First-principles data

When the point defect $\mathrm{K_{Ga}}$ in α-GaN (charge -1, spin 1/2, about Cs symmetry, nucleus: K with 5 N at 2.33 to 3.12 Å, part of the defect, 2.33 Å from the atom with the most spin) is calculated with DD-PBE0 on HSE06 geometries (remark: the isotropic part lacks core polarization), the ³⁹K isotropic hyperfine parameter a is 8.38 MHz and the anisotropic ³⁹K hyperfine constant b (A∥ = a + 2b) is 6.89 MHz.
When K on Ga's site in beta-Ga2O3 [C2/m] (charge +1, spin 3/2, on the Ga site with 4 O at a mean 1.84 Å, about C1 symmetry, nucleus: K with 6 O at 2.22 to 3.22 Å, part of the defect, 2.22 Å from the atom with the most spin) is calculated with DD-PBE0 on HSE06 geometries (remark: a lower, rearranged state exists; the isotropic part lacks core polarization), the ³⁹K isotropic hyperfine parameter a is 9.36 MHz and the anisotropic ³⁹K hyperfine constant b (A∥ = a + 2b) is 2.05 MHz.